First-principles data

| compound | method | dTS(O-C), breaking bond [Å] | magnitude of the TS imaginary frequency with the slab atoms held fixed [1/cm] | net Bader charge on the adsorbate in the activated complex [e] | ZPVE correction to the forward barrier height [eV] |
|---|---|---|---|---|---|
| the reaction CO2* → CO* + O* on N/Ti-terminated TiN(100) | rev-vdW-DF2 | 1.69 | 274 | -1.07 | -0.10 |